| Compound | Symmetry | Functional | Li vacancy migration barrier along the lowest-energy path (HSE06) [eV] |
|---|---|---|---|
| layered LiFeO2 | R-3m | a search for hops corrected in HSE06 (with a learned potential, which alone relaxed some or all structures) | 0.63 |